DFT results

We ran PBEsol ΔSCF on r²SCAN+rVV10 geometries on a Cl atom (in Cl3HHfLaO2; bonded to Hf; one of 2 alike) of the adsorbed product of the step La-O-H* + HfCl4 → La-O-HfCl3* + HCl (earlier: LaCp3 binds at O-H and loses Cp as CpH, then H2O replaces the grafted group's Cp with OH, releasing CpH (twice)) on hydroxylated α-cristobalite SiO2(101) (single silanols, 4.9 OH/nm²) (areal coverage of 0.61 per square nanometer) (remark: its lab check passed, but had no case like this; the product may have lower forms) and found that its Cl 2p3/2 XPS peak position on a binding-energy scale zeroed at the adsorbate-free surface's vacuum level and calibrated with one measured line is 204.54 eV.
We ran RPBE ΔSCF on r²SCAN+rVV10 geometries on a Cl atom (bonded to 3 Mo of the surface) of reacted AlCl3 (split into AlCl2 (on O) and Cl (on Mo)) on Mo(110) surface with a 1/2 ML (2×1) oxygen overlayer in threefold sites (areal coverage of 0.89 per square nanometer) (remark: its lab check passed, but had no case like this; other products may be lower) and found that its Cl 2p3/2 binding energy (referenced to the Fermi level, calibrated to one measured line) is 199.04 eV.
When a Cl atom (in Cl3Ti; bonded to Ti, and to Ti of the surface; one of 3 alike) of reacted TiCl4 (split into Cl3Ti (on Si and Ti) and Cl (on Ti)) on pristine (001) facet of C54-type TiSi2 (areal coverage of 0.64 per square nanometer) is calculated with PBEsol ΔSCF on r²SCAN+rVV10 geometries (remark: its lab check passed, but had no case like this; the thin slab distorts; the surface is metastable, as it has a lower form; other products may be lower), the Cl 2p3/2 binding energy (referenced to the Fermi level, calibrated to one measured line) is 199.30 eV.
When a Cl atom (bonded to Ta, and to 2 Ru of the surface; one of 2 alike) of intact adsorbed TaCl5 on bare Ru(0001) (coverage 0.99 per nm²) is calculated with RPBE ΔSCF on r²SCAN+rVV10 geometries (remark: its lab check passed, but had no case like this), the Cl 2p3/2 binding energy (referenced to the Fermi level, calibrated to one measured line) is 199.00 eV.
We ran PBEsol ΔSCF on r²SCAN+rVV10 geometries on a Cl atom (bonded to 3 Cu of the surface) of reacted Al2Cl6 (split into Al2Cl5 (on Cu) and Cl (on Cu)) on clean Cu(111) (areal coverage of 1.14 per square nanometer) (remark: its lab check passed, but had no case like this; other products may be lower) and found that its Cl 2p3/2 binding energy (referenced to the Fermi level, calibrated to one measured line) is 198.31 eV.
We ran r²SCAN ΔSCF on r²SCAN+rVV10 geometries on a Cl atom (in C3H7Cl2Si; bonded to Si; accepting an H bond from O; one of 2 alike) of the adsorbed product of the step O-H* + Si(nPr)Cl3 → O-Si(nPr)Cl2* + HCl on hydroxylated α-Al2O3(0001), with 15.3 bridging OH per nm² (coverage 0.73 per nm²) (remark: its lab check passed, but had no case like this; the product may have lower forms) and found that its Cl 2p3/2 XPS peak position on a binding-energy scale zeroed at the adsorbate-free surface's vacuum level and calibrated with one measured line is 203.93 eV.
When a Cl atom (bonded to Al) of intact adsorbed AlCl3 on bare a-InGaZnO4 surface (areal coverage of 0.86 per square nanometer) is calculated with HSE06 ΔSCF on r²SCAN+rVV10 geometries (remark: its lab check passed, but had no case like this; one small patch, and a learned potential made the glass), the Cl 2p3/2 XPS peak position on a binding-energy scale zeroed at the adsorbate-free surface's vacuum level and calibrated with one measured line is 204.31 eV.
When a Cl atom (in ClSi; bonded to Si) of reacted SiCl2 (split into ClSi (on Si) and Cl (on Si)) on bare Si(100) slab with p(2×2) dimer buckling (areal coverage of 0.85 per square nanometer) is calculated with PBEsol ΔSCF on r²SCAN+rVV10 geometries (remark: its lab check passed, but had no case like this; other products may be lower), the Cl 2p3/2 XPS peak position on a binding-energy scale zeroed at the adsorbate-free surface's vacuum level and calibrated with one measured line is 204.26 eV.
When a Cl atom (bonded to B; accepting an H bond from O; one of 2 alike) of intact adsorbed BCl3 on amorphous HfO2 with 6.7 OH per nm² (coverage 0.84 per nm²) is calculated with HSE06 ΔSCF on r²SCAN+rVV10 geometries (remark: its lab check passed, but had no case like this; one small patch, and a learned potential made the glass; a bond of the surface opens), the Cl 2p3/2 XPS peak position on a binding-energy scale zeroed at the adsorbate-free surface's vacuum level and calibrated with one measured line is 203.98 eV.
When a Cl atom (bonded to Al of the surface; accepting an H bond from F) of reacted HCl (split into Cl (on Al) and H (on F)) on AlN (0001) face with adsorbed fluorine (F/top-layer Al atomic ratio = 0.75) (areal coverage of 1.00 per square nanometer) is calculated with HSE06 ΔSCF on r²SCAN+rVV10 geometries (remark: its lab check passed, but had no case like this; the slab has an unscreened polarization field; the slab's own field lowers the top's lines by roughly 0.55 eV against the substrate's; other products may be lower), the Cl 2p3/2 XPS peak position on a binding-energy scale zeroed at the adsorbate-free surface's vacuum level and calibrated with one measured line is 205.68 eV.
When a Cl atom (in Cl3Si; bonded to Si, and to Ni of the surface) of reacted SiCl4 (split into Cl3Si (on Ni and Si) and Cl (on Si)) on bare (010) surface of NiSi (space group Pnma, b < a and b < c) (areal coverage of 0.89 per square nanometer) is calculated with r²SCAN ΔSCF on r²SCAN+rVV10 geometries (remark: its lab check passed, but had no case like this; the thin slab distorts; the surface is metastable, as it has a lower form; other products may be lower), the Cl 2p3/2 binding energy (referenced to the Fermi level, calibrated to one measured line) is 199.55 eV.
When a Cl atom (bonded to Mo; one of 2 alike) of gaseous dichlorodioxomolybdenum (MoO2Cl2) (isolated-molecule calculation) is calculated with PBEsol ΔSCF on r²SCAN+rVV10 geometries (remark: its lab check passed, but lacked some of these elements), the Cl 2p3/2 ionization potential (IP, relative to vacuum, aligned to one experimental line) is 206.57 eV and the Cl 2p3/2 core-level shift with respect to H-bound Cl in gaseous HCl is -0.82 eV.
We ran RPBE ΔSCF on r²SCAN+rVV10 geometries on a Cl atom (in Cl3Ta; bonded to Ta, and to Co and Si of the surface) of reacted TaCl5 (split into Cl3Ta (on Co and Si), Cl (on Si) and Cl (on Co and Si)) on adsorbate-free (111) surface of CoSi2 with Si/Co/Si as its top three atomic layers (areal coverage of 0.91 per square nanometer) (remark: its lab check passed, but had no case like this; other products may be lower) and found that its Cl 2p3/2 binding energy (referenced to the Fermi level, calibrated to one measured line) is 199.39 eV.
When a Cl atom (in Cl3MoO; bonded to Mo) of reacted MoOCl4 (split into Cl3MoO (on Al and Ru) and Cl (on Al and Ru)) on bare RuAl(110) (coverage 1.00 per nm²) is calculated with RPBE ΔSCF on r²SCAN+rVV10 geometries (remark: its lab check passed, but had no case like this; other products may be lower), the Cl 2p3/2 binding energy (referenced to the Fermi level, calibrated to one measured line) is 198.03 eV.
We ran HSE06 ΔSCF on r²SCAN+rVV10 geometries on a Cl atom (bonded to Mo) of intact adsorbed MoO2Cl2 on bare Ge(100), with buckled dimers (p(2×2)) (coverage 0.78 per nm²) (remark: its lab check passed, but had no case like this; less sure, as electrons probably drifted into a level that the hole pulls down) and found that its Cl 2p3/2 XPS peak position on a binding-energy scale zeroed at the adsorbate-free surface's vacuum level and calibrated with one measured line is 203.24 eV.
When a Cl atom (in Cl2H2NSi; bonded to Si; one of 2 alike) of the adsorbed product of the step N-SiCl3* + NH3 → N-SiCl2(NH2)* + HCl (earlier: SiCl4 binds at N-H and loses Cl as HCl) on Si3N4(0001) (β phase, NH2: 6.0 nm⁻², NH: 6.0 nm⁻²) (areal coverage of 0.67 per square nanometer) is calculated with PBEsol ΔSCF on r²SCAN+rVV10 geometries (remark: its lab check passed, but had no case like this; the product may have lower forms), the Cl 2p3/2 XPS peak position on a binding-energy scale zeroed at the adsorbate-free surface's vacuum level and calibrated with one measured line is 203.82 eV.